{"formula": "tetragonal ThSiC₂ (101)", "sg": "I4̄2d", "xc": "DFT-r2SCAN", "specific surface energy [J/m2]": 1.44}
{"formula": "hexagonal Hf₅Si₃", "sg": "P6₃/mcm", "case": "compare: mixture", "xc": "RPBE against the same mixture relaxed again", "RPBE energy relative to the mixture of competing phases [meV atom⁻¹]": 35}
{"formula": "CuPt-ordered InGaAs₂", "sg": "R3m", "xc": "r2SCAN+rVV10", "magnetic moment [μB/atom]": 0.00}
{"formula": "monoclinic Fe₃Pt₂Al", "sg": "P2/m", "xc": "DFT-r2SCAN", "formation energy [eV atom⁻¹]": -0.40}
{"formula": "Ba8Pd2Au3", "sg": "C2/m", "xc": "r2SCAN+rVV10", "bulk modulus K [GPa]": 17}
{"formula": "orthorhombic In₇AlAs₈", "sg": "P2₁2₁2", "xc": "r2SCAN+rVV10", "formation energy [eV atom⁻¹]": -0.39}
{"formula": "trigonal La₂O₂(O₂)", "sg": "P3₁21", "xc": "DFT-HSE06", "computed smallest direct band-gap energy Eg,dir [eV]": 5.35, "computed band gap in the presence of spin-orbit coupling [eV]": 5.28}
{"formula": "orthorhombic MoAlSi (010)", "sg": "Fdd2", "xc": "DFT-r2SCAN", "remark": "on (010), with the saddle 0.71 eV below the gas", "kinetic barrier to dissociative adsorption of H₂ gas with the r2SCAN meta-GGA [eV]": 0}